First-principles data

N12 gives BaMgAg2Au3 in C2 a calculated band gap of 0.0 eV.